DFT results

Task: estimate the r2SCAN result for AuInHfF6 in P-1 (no spin).
Answer: formation energy per atom -3.07 eV per atom